Computed values

SiH3SiH2 adsorbed on Ru(10-15) by rev-vdW-DF2 (remark: this method missed its lab check; an adsorbate has partly split; some starts fell apart, so it may be short-lived) -> E_f (vs. SiH4(g), H2(g)) -4.10 eV